{"compound": "Ba3Se2S", "space_group": "Immm", "system": "at 300 K", "method": "r2SCAN+rVV10", "a-axis κph within one 100 nm crystallite [W/(m·K)]": 3.5, "κL along b in a single 100 nm grain [W/(m·K)]": 3.6, "c-axis κph within one 100 nm crystallite [W/(m·K)]": 3.0}
{"compound": "CuLa₃O₂S₃", "space_group": "Pnma", "system": "at a temperature of 600 K", "method": "r2SCAN", "a-axis κph within one 100 nm crystallite [W/(m·K)]": 1.2, "κL along b in a single 100 nm grain [W/(m·K)]": 1.9, "c-axis κph within one 100 nm crystallite [W/(m·K)]": 0.86}
{"compound": "Bi₂Sr₃BaO", "space_group": "I4mm", "system": "at a temperature of 300 K", "method": "r2SCAN+rVV10", "a-axis κph within one 100 nm crystallite [W/(m·K)]": 2.4, "κL along b in a single 100 nm grain [W/(m·K)]": 2.4, "c-axis κph within one 100 nm crystallite [W/(m·K)]": 0.65}
{"compound": "Ca2MgBiN", "space_group": "P4/mmm", "system": "at 600 K", "method": "r2SCAN", "remark": "metallic, and in good metals electrons carry most of the heat; the lattice part leaves out scattering by electrons, so may be too high", "a-axis κph within one 100 nm crystallite [W/(m·K)]": 1.9, "κL along b in a single 100 nm grain [W/(m·K)]": 1.9, "c-axis κph within one 100 nm crystallite [W/(m·K)]": 2.3}
{"compound": "BaBiO2Cl", "space_group": "Cmcm", "system": "at 300 K", "method": "r2SCAN", "a-axis κph within one 100 nm crystallite [W/(m·K)]": 2.6, "κL along b in a single 100 nm grain [W/(m·K)]": 0.82, "c-axis κph within one 100 nm crystallite [W/(m·K)]": 5.1}
{"compound": "AuP", "space_group": "Imma", "system": "at 600 K", "method": "r2SCAN", "a-axis κph within one 100 nm crystallite [W/(m·K)]": 4.4, "κL along b in a single 100 nm grain [W/(m·K)]": 5.8, "c-axis κph within one 100 nm crystallite [W/(m·K)]": 1.9}
{"compound": "CoPr₂BaS₅", "space_group": "I4/mcm", "system": "at a temperature of 300 K", "method": "r2SCAN", "a-axis κph within one 100 nm crystallite [W/(m·K)]": 1.2, "κL along b in a single 100 nm grain [W/(m·K)]": 1.2, "c-axis κph within one 100 nm crystallite [W/(m·K)]": 1.2}
{"compound": "GaVF6", "space_group": "R-3", "system": "at 600 K", "method": "r2SCAN+U", "a-axis κph within one 100 nm crystallite [W/(m·K)]": 3.7, "κL along b in a single 100 nm grain [W/(m·K)]": 3.7, "c-axis κph within one 100 nm crystallite [W/(m·K)]": 5.0}